[LAK on r²SCAN geometries] In-Ga-O in the amorphous phase (In:Ga at. ratio 1:5), O atom (bonded to 3 Ga; 3.36 Å from the defect) at an O vacancy (charge 0; the missing O was bonded to 3 Ga; nearest metals Ga at 1.5 Å, Ga at 1.6 Å, Ga at 2.3 Å, In at 3.5 Å and Ga at 3.7 Å) (remark: such values missed their lab check; a learned potential made the glass): ¹⁷O quadrupolar coupling constant C_Q = 5.66 MHz
[r²SCAN with a full core hole] amorphous In-Ga-Zn-O (In:Ga:Zn = 2:1:2), hydroxyl's O at interstitial H (charge +1) (remark: such values missed their lab check; a learned potential made the glass; some sites aren't minima in HSE06; some sites include a lasting rearrangement of the glass): spread (1 s.d.) of the shift in the centre of gravity of the O K-edge absorption among 28 sites = 0.24 eV, per-atom defect-induced shift of the O K-edge centroid, averaged over the 4 O sites coordinated by 2 In = 0.94 eV, average shift in the center of gravity of the O K-edge absorption relative to the same atom without the defect (3 sites with 2 In and 1 Ga nearest neighbors) = 1.14 eV, average shift in the center of gravity of the O K-edge absorption relative to the same atom without the defect (6 sites with 2 In and 1 Zn nearest neighbors) = 1.14 eV, average shift in the center of gravity of the O K-edge absorption relative to the same atom without the defect (4 sites with 1 In and 1 Zn nearest neighbors) = 0.89 eV, average shift in the center of gravity of the O K-edge absorption relative to the same atom without the defect (4 sites with 1 In and 2 Zn nearest neighbors) = 0.71 eV
[PBE0-D3(BJ) on r²SCAN+rVV10 geometries] amorphous SiOCN with 11 at.% H (Si₄₀O₄₀N₁₈C₁₀H₁₄ model), reaction Si-C + CH3OH → Si-OCH3 + H-C of one molecule with one Si-C bond, reacting bond 1.98 Å, picked for a low TS and a low product, attacked Si CN = 2 O + 1 N + 1 C, leaving C CN = 2 H + 2 Si, angles to the bond 97°/109°/140° (remark: the same calculation in r2SCAN+rVV10 missed its lab check on reaction energies; the glass is a bond-switching model): net reaction energy E_rxn (reference: molecule in vacuum and empty glass matrix, negative values favorable) = -3.30 eV
[HSE] alpha-quartz SiO2 (space group P3221), Cd on Si's site, charge +1, spin 3/2, about C1 symmetry, nucleus: O with 2 Si at 1.61 to 1.63 Å, 5.04 Å from the atom with the most spin (remark: a lower, rearranged state exists): p-projected spin magnetization within the atom's PAW sphere = 0.094 electrons
[r²SCAN+rVV10] clean (100) face of silicon with p(2×2)-ordered buckled dimers, band of the skeletal bend at N bonded to two C and Si (mixed with the motion of the slab's own bonds; one mode per cell) at the reacting site after the step HfCp(NMe2)3 → Hf(C5H5)(NMe2)2* + NMe2*, simulation cell of 1.2 nm² (remark: not checked against measurements; the product may have lower forms): absolute IR intensity A per cell (E-field perpendicular to the surface) = 0.4 km/mol
[r²SCAN with a full core hole] amorphous Ga-Zn oxide (Ga:Zn = 1:1), O atom (neighbours Ga at 1.81 Å (which has 4 O), Zn at 1.91 Å (4 O), Zn at 1.91 Å (4 O)), defect-free, quenched sample 6, 1 eV broadening, energy scale calibrated to ZnO's measured peak (remark: such values missed their lab check; a learned potential made the glass): O K-edge absorption threshold (taken at a cross-section of 0.25 Mb) = 532.14 eV, normalized first moment of the O K-edge XAS spectrum over 528–548 eV = 538.78 eV, X-ray absorption peak energy E_p (O K edge, 1st of 4 peaks) = 533.8 eV, energy of the 2nd of 4 maxima in the oxygen K-edge X-ray absorption spectrum = 536.9 eV, O K-edge XANES peak position (peak 3 of 4) = 538.7 eV, photon energy of the 4th of 4 absorption maxima at the oxygen K edge = 544.9 eV
[rev-vdW-DF2] a bilayer of α-In2Se3-type Al2Te3 (fourfold side down) on α-In2Se3-type Al2Te3 (fourfold side up) in AcBbA CbBaC stacking, sites lettered from the bottom, anions in capitals (remark: not checked against measurements; sensitive to the choice of valence shells): energy relative to AcBbA BaAcB stacking = -6.26 meV per unit cell, distance from the top atomic plane of the lower layer to the bottom atomic plane of the upper layer = 3.445 angstrom
[HISS] C on Si's site near the interface of SiO2 on 4H-SiC(11-20), 0.9 Å into the 4H-SiC from interface 1, at a site bonded to 3 C + 1 O, Fermi level at the VBM of 4H-SiC, against graphite and Si (remark: one site in one model; not checked against measurements): E^f (q = +2) = 4.76 eV, E^f (q = +1) = 4.47 eV, E^f (q = 0) = 4.54 eV, E^f (q = -1) = 8.02 eV, E^f (q = -2) = 11.95 eV
[DD-PBE0 on HSE06 geometries] indium gallium zinc oxide (InGaZnO₄) (space group P2/m, no. 10), Sn_Ga-Zn_Ga complex, Ga and Zn ordered in rows, charge +1, spin 1/2, about C1 symmetry, nucleus: Zn with 4 O at 1.93 to 1.97 Å, 2.54 Å from the atom with the most spin: eQV_zz/h (⁶⁷Zn) = -5.46 MHz, ∫(ρ↑ − ρ↓) dV over the atom's Voronoi cell = 0.010 electrons
[RPBE//rev-vdW-DF2] reaction Ru(Me-amd)2(CO)2* → Ru(Me-amd)2(CO)* + CO* on Ru(0001) precovered with 1.3 Me-amd per nm², 1.59 nm² cell, Me-amd: N,N'-dimethylacetamidinate (remark: the search may have missed a lower arrangement of the layer): activation energy (E_a) relative to the adsorbed reactant state = 0.22 eV, transition-state energy relative to the gas-phase reactant = 0.17 eV
[PBE0-D3(BJ)//ωB97X-D3(BJ)] the gas-phase dissociation PdCpH → PdH + Cp (remark: not checked against measurements): bond dissociation energy at 0 K = 1.94 eV
[PBEsol on r²SCAN geometries] TiSi2 (space group Cmcm), dissolved Ge, rich limits set by the pure elements or spontaneous vacancies, ignoring other compounds (remark: not checked against measurements): activation energy for interstitial diffusion at equilibrium under Ti-rich conditions, referenced to the most stable site = 6.69 eV, activation energy for interstitial diffusion at equilibrium under Si-rich conditions, referenced to the most stable site = 5.69 eV
[r²SCAN+rVV10] β-Si₃N₄(0001) (6.0 OH nm⁻², 6.0 NH nm⁻²) covered with 4.0 nm⁻² of adsorbed HCl, cell area 1.50 nm² (remark: a rebuilt layer, which a real surface needn't reach; from a provisional projection; the starting surface has a lower form): initial-state average ICOHP of the back bonds to Si left unbroken, for surface N that gains 1 added H neighbours = -8.28 eV, final-state average ICOHP of the unbroken back bonds to Si of surface N atoms having 1 added H neighbours = -7.05 eV
[LAK with a full core hole on r²SCAN geometries] amorphous In-Ga oxide (In:Ga = 1:1), O atom (of those within 4 Å) whose 1s level changes most at an O vacancy (charge +2) (remark: such values missed their lab check; a learned potential made the glass; some sites aren't minima in HSE06; some sites include a lasting rearrangement of the glass): O K-edge absorption centroid shift relative to the same atom without the defect, averaged over 38 sites = -0.08 eV, change in centroid energy of an atom's O K-edge absorption on introducing the defect, lowest of 38 sites = -0.57 eV, O K-edge absorption centroid shift relative to the same atom without the defect, maximum over 38 sites = 0.59 eV, spread (1 s.d.) of the shift in the centre of gravity of the O K-edge absorption among 38 sites = 0.26 eV, average shift in the center of gravity of the O K-edge absorption relative to the same atom without the defect (10 sites with 2 In and 1 Ga nearest neighbors) = -0.09 eV, average shift in the center of gravity of the O K-edge absorption relative to the same atom without the defect (3 sites with 2 In and 2 Ga nearest neighbors) = -0.23 eV
[transition-state theory with Eckart tunneling on ωB97M-V//ωB97X-D3(BJ)] vapor-phase conversion of Ti(CH₃)I₃ and Al(CH₃)₃ into Ti(CH₃)₂I₂ and Al(CH₃)₂I by exchange of ligands (remark: not checked against measurements; a lower saddle may exist; overstated, as the saddle lies below the reactants): log10(k_∞/cm³ molecule⁻¹ s⁻¹) at 100 °C = -14.9, log10(k_∞/cm³ molecule⁻¹ s⁻¹) at 200 °C = -14.9, log10(k_∞/cm³ molecule⁻¹ s⁻¹) at 300 °C = -14.9, log10(k_∞/cm³ molecule⁻¹ s⁻¹) at 400 °C = -14.9
[optB88-vdW//rev-vdW-DF2] elementary step SiCl₃N(CH₃)₂* → SiCl₂N(CH₃)₂* + Cl* at the Si/Ti-terminated (0001) surface of Ti₅Si₃ (remark: not checked against measurements; the program warned about an electronic state): reaction energy E_rxn, non-interacting separate adsorbates = -3.90 eV